strontiofluorite (strontium fluoride), (110) plane strained biaxially by +1.5% | vdW-DF-cx | strain-induced change in total energy 2.928 meV per atom | average in-plane normal stress (+ tensile, − compressive) 1.940 GPa
rock-salt NaBr (Fm-3m), -0.5% biaxial strain in the (110) plane | PET-MAD-S 1.6 (machine-learned potential) | strain-induced change in total energy 0.189 meV per atom | average in-plane normal stress (+ tensile, − compressive) -0.228 GPa
NiAs-type scandium monotelluride, uniaxial [0001] strain of +2.4% | MACE-MPA-0 (machine-learned potential) | strain-induced change in total energy 1.678 meV per atom | axial stress under uniaxial loading (tensile positive) 0.849 GPa
zinc blende Si$_{0.5}$Ge$_{0.5}$ (No. 216), (001) plane strained biaxially by -2.4% | DFT-PBE | strain-induced change in total energy 12.04 meV per atom | average in-plane normal stress (+ tensile, − compressive) -3.744 GPa
wurtzite zinc sulfide, (0001) plane strained biaxially by +1.5% | Stillinger-Weber (force field) | strain-induced change in total energy 2.498 meV per atom | average in-plane normal stress (+ tensile, − compressive) 1.359 GPa
wurtzite silicon carbide, (0001) plane strained biaxially by +2% | PBEsol+D3(BJ) | strain-induced change in total energy 15.16 meV per atom | average in-plane normal stress (+ tensile, − compressive) 11.37 GPa
zinc blende gallium arsenide, uniaxial [110] strain of -1% | DFT (r2SCAN) | strain-induced change in total energy 0.909 meV per atom | axial stress under uniaxial loading (tensile positive) -1.223 GPa
B2PSb (R3m), +3% uniaxial strain along [0001] | PBE+D3 | strain-induced change in total energy 11.90 meV per atom | axial stress under uniaxial loading (tensile positive) 8.486 GPa
delafossite CuRhO$_2$ (No. 166), (0001) plane strained biaxially by +0.8% | MACE-MPA-0+D3(BJ) (machine-learned potential) | strain-induced change in total energy 0.721 meV per atom | average in-plane normal stress (+ tensile, − compressive) 1.228 GPa
ordered Si$_{0.5}$Sn$_{0.5}$ (No. 187), (0001) plane strained biaxially by -0.8% | PBE+D3(BJ) | strain-induced change in total energy 1.593 meV per atom | average in-plane normal stress (+ tensile, − compressive) -1.188 GPa
B2 CoAl (Pm-3m), +0.75% uniaxial strain along [110] | EAM (force field) | strain-induced change in total energy 0.520 meV per atom | axial stress under uniaxial loading (tensile positive) 2.052 GPa
GeSSe (No. 156), uniaxial ε_[0001] = -1.5%, ε$_⊥$ = 0 | r2SCAN+D3(BJ) | strain-induced change in total energy 0.702 meV per atom | axial stress under uniaxial loading (tensile positive) -0.544 GPa
iron diarsenide (No. 58), uniaxial [100] strain of -1.5% | PET-MAD-S 1.6 (machine-learned potential) | strain-induced change in total energy 3.136 meV per atom | axial stress under uniaxial loading (tensile positive) -4.359 GPa
hcp lutetium, uniaxial [0001] strain of -2% | PET-OMAD-S (machine-learned potential) | strain-induced change in total energy 3.068 meV per atom | axial stress under uniaxial loading (tensile positive) -1.821 GPa
potassium tetrabromoplatinate(II) (No. 123), +2% equibiaxial strain in (001), other strain components zero | PET-MAD-S 1.6 (machine-learned potential) | strain-induced change in total energy 2.557 meV per atom | average in-plane normal stress (+ tensile, − compressive) 0.520 GPa
ordered Sc$_{0.5}$Al$_{0.5}$N (No. 115), (001) plane strained biaxially by -2.4% | PET-MAD-S 1.6+D3(BJ) (machine-learned potential) | strain-induced change in total energy 9.067 meV per atom | average in-plane normal stress (+ tensile, − compressive) -5.177 GPa
hcp Mg (P63/mmc), +3% biaxial strain in the (0001) plane, other dimensions held | MEAM (force field) | strain-induced change in total energy 10.44 meV per atom | average in-plane normal stress (+ tensile, − compressive) 2.217 GPa
GaAlSb2 (P-4m2), +2.25% biaxial strain in the (001) plane, other dimensions held | PET-OMat-S+D3(BJ) (machine-learned potential) | strain-induced change in total energy 10.22 meV per atom | average in-plane normal stress (+ tensile, − compressive) 2.412 GPa
cubic BAs (F-43m), +1% biaxial strain in the (001) plane | PET-OMat-S (machine-learned potential) | strain-induced change in total energy 2.270 meV per atom | average in-plane normal stress (+ tensile, − compressive) 2.668 GPa
half-Heusler ScNiSb, (111) plane strained biaxially by +1% | DFT (LDA) | strain-induced change in total energy 2.458 meV per atom | average in-plane normal stress (+ tensile, − compressive) 2.279 GPa
alpha-quartz silica (No. 152), (0001) plane strained biaxially by +1.2% | DFT-PBEsol | strain-induced change in total energy 0.443 meV per atom | average in-plane normal stress (+ tensile, − compressive) 0.859 GPa
α-tin (No. 227), +1% equibiaxial strain in (001), other strain components zero | PET-OMAD-S (machine-learned potential) | strain-induced change in total energy 2.017 meV per atom | average in-plane normal stress (+ tensile, − compressive) 0.876 GPa
O3-NaRhO2 (R-3m), +1% biaxial strain in the (11-20) plane | PET-OMat-S (machine-learned potential) | strain-induced change in total energy 1.530 meV per atom | average in-plane normal stress (+ tensile, − compressive) 2.169 GPa
rock salt potassium fluoride, (001) plane strained biaxially by -1% | PET-OMat-S (machine-learned potential) | strain-induced change in total energy 0.863 meV per atom | average in-plane normal stress (+ tensile, − compressive) -0.718 GPa